Calculations on Fe₂PdNi₉ in Cmmm with LDA yield a density of states within about 0.4 eV of the Fermi energy of 1.146 states/eV per atom, a spin polarization near E_F of -43.24 % and a highest spin magnetic moment among all atomic sites of 2.707 Bohr magnetons.
Calculations on LiMn₃Fe₂O₈ in R3m (at 6 GPa) with PBE yield a density of states within about 0.4 eV of the Fermi energy of 0.497 states/eV per atom, a spin polarization near E_F of -96.13 % and a highest spin magnetic moment among all atomic sites of 3.078 Bohr magnetons.
Calculations on TaMo₃Se₈ in P6̄m2 (-1.6% biaxial strain in the (0001) plane) with GFN1-xTB (tight binding) yield a density of states within about 0.4 eV of the Fermi energy of 0.287 states/eV per atom, a strain energy of 5.048 meV atom⁻¹ and an average in-plane stress (tensile positive) of -2.684 GPa.
Calculations on MnFeAs in P4/nmm (+1.5% uniaxial strain along [110]) with PBE yield a density of states within about 0.4 eV of the Fermi energy of 0.741 states/eV per atom, a highest spin magnetic moment among all atomic sites of 3.301 Bohr magnetons, a strain energy of 1.999 meV atom⁻¹ and a σ (uniaxial, tension positive) of 2.687 GPa. Experiment gives unstrained MnFeAs (tetragonal, P4/nmm) an ordered moment of 3.6 μB (for Mn, 290 K).
With r2SCAN, we obtain for Ti2VCN2 in C2 (C2 order) a density of states within about 0.4 eV of the Fermi energy of 0.343 states/eV per atom.
Calculations on NbVO₄ in I4₁md with PBEsol yield a density of states within about 0.4 eV of the Fermi energy of 0.407 states/eV per atom, a spin polarization near E_F of 76.52 % and a highest spin magnetic moment among all atomic sites of 1.621 Bohr magnetons.
With PBE, we obtain for MoWAl2N4 in P3m1 (+0.75% uniaxial strain along [0001]) a density of states within about 0.4 eV of the Fermi energy of 0.580 states/eV per atom.
Calculations on ordered Hf₀.₂Ti₀.₈Se₂ in P3̄m1 (+2.4% biaxial strain in the (0001) plane) with PBE+D3(BJ) yield a density of states within about 0.4 eV of the Fermi energy of 0.295 states/eV per atom, a strain energy of 9.483 meV atom⁻¹ and an average in-plane stress (tensile positive) of 2.994 GPa.
Calculations on Ti₇C₂N₅ in C2/m (C2/m order with 52% unlike pairs) with PBE yield a density of states within about 0.4 eV of the Fermi energy of 0.356 states/eV per atom.
Calculations on Ti₂NbVSi₈ in C222 with r2SCAN yield a density of states within about 0.4 eV of the Fermi energy of 0.291 states/eV per atom.
With r2SCAN, we obtain for LiPdGaF₆ in P3̄1c a density of states within about 0.4 eV of the Fermi energy of 0.566 states/eV per atom.
Calculations on MnS₂ in Pa3̄ with LDA yield a density of states within about 0.4 eV of the Fermi energy of 0.767 states/eV per atom, a spin polarization near E_F of -88.40 % and a highest spin magnetic moment among all atomic sites of 1.044 Bohr magnetons. Experiment gives MnS2 (pyrite, Pa-3) an ordered moment of 5 μB (for Mn).
With PBE, we obtain for cubic perovskite SrCoO₃ in Pm3̄m (spins alternating (111) planes) (remark: doubtful) a density of states within about 0.4 eV of the Fermi energy of 0.966 states/eV per atom.
With r2SCAN, we obtain for HfMn3Fe3SiGe5 in P2 (+0.8% biaxial strain in the (100) plane) a density of states within about 0.4 eV of the Fermi energy of 0.489 states/eV per atom, a spin polarization near E_F of 5.11 % and a highest spin magnetic moment among all atomic sites of 2.761 Bohr magnetons.
Calculations on Ta3WMo4N4 in P4mm with LDA yield a density of states within about 0.4 eV of the Fermi energy of 0.304 states/eV per atom.
Calculations on orthorhombic Mo₂C with LDA yield a density of states within about 0.4 eV of the Fermi energy of 0.552 states/eV per atom.
Calculations on Fe9CoPd2 in P4/mmm (+1.5% biaxial strain in the (001) plane) with LDA yield a density of states within about 0.4 eV of the Fermi energy of 1.035 states/eV per atom, a spin polarization near E_F of -33.93 % and a highest spin magnetic moment among all atomic sites of 2.716 Bohr magnetons.
Calculations on Sn7Si5 in P3m1 (+2.4% uniaxial strain along [11-20]) with LAK yield a density of states within about 0.4 eV of the Fermi energy of 0.133 states/eV per atom.
With WC, we obtain for ordered Ga₀.₁₂₅Al₀.₈₇₅As in C2/m a density of states within about 0.4 eV of the Fermi energy of 0.236 states/eV per atom.
With PBE, we obtain for IrCo₄Al₇ in Pmmm (-1% biaxial strain in the (001) plane) a density of states within about 0.4 eV of the Fermi energy of 0.622 states/eV per atom, a strain energy of 3.650 meV atom⁻¹ and an average in-plane stress (tensile positive) of -3.884 GPa.
With rSCAN, we obtain for SnSb in P63/mmc a density of states within about 0.4 eV of the Fermi energy of 0.375 states/eV per atom.
Calculations on TiTa₅Al₂C₄ in P3m1 (-1.6% uniaxial strain along [11-20]) with PBEsol yield a density of states within about 0.4 eV of the Fermi energy of 0.273 states/eV per atom.
Calculations on Nb2CuCo in P4/mmm with vdW-DF-cx yield a density of states within about 0.4 eV of the Fermi energy of 1.045 states/eV per atom and a highest spin magnetic moment among all atomic sites of 0.118 Bohr magnetons.
Calculations on W2NCl8 in P-1 (+2% biaxial strain in the (001) plane) with r²SCAN+rVV10 (remark: doubtful) yield a density of states within about 0.4 eV of the Fermi energy of 0.384 states/eV per atom.
Calculations on MnFePtNi₉ in P3m1 with PBEsol yield a density of states within about 0.4 eV of the Fermi energy of 1.125 states/eV per atom, a spin polarization near E_F of -36.83 % and a highest spin magnetic moment among all atomic sites of 3.291 Bohr magnetons.
With r2SCAN, we obtain for ordered TiTa₀.₅Nb₀.₅Co₄ in R3m a density of states within about 0.4 eV of the Fermi energy of 1.294 states/eV per atom.
With SCAN, we obtain for W₂Al₅N₇ in P6̄m2 a density of states within about 0.4 eV of the Fermi energy of 0.202 states/eV per atom.
With PBE, we obtain for Fe₉Co₇ in Pm3̄m a density of states within about 0.4 eV of the Fermi energy of 0.627 states/eV per atom, a spin polarization near E_F of -45.38 % and a highest spin magnetic moment among all atomic sites of 2.762 Bohr magnetons.
Calculations on δ-MoN in P6₃mc with LDA yield a density of states within about 0.4 eV of the Fermi energy of 0.383 states/eV per atom.
Calculations on WMo₂N₃ in C2/m (C2/m order with 50% unlike pairs) with PBE yield a density of states within about 0.4 eV of the Fermi energy of 0.470 states/eV per atom.
With PBEsol, we obtain for Zr₃W₂Si₃ in P6₃/mcm (+5.4% shear strain between [11-20] and [1-100]) a density of states within about 0.4 eV of the Fermi energy of 0.523 states/eV per atom, a strain energy of 12.37 meV atom⁻¹ and a shearing stress of 4.667 GPa.
Calculations on ordered Ba₀.₇₅Sr₀.₂₅Si₂ in Cmmm with PBEsol yield a density of states within about 0.4 eV of the Fermi energy of 0.516 states/eV per atom.